Simulation summary

Formula & Space group & Case & Theory & Electron band mass [m_0] \\
\hline
O4SiSn & I4_1md, #109 & -2.4% biaxial strain in the (001) plane & r2SCAN & 0.31 \\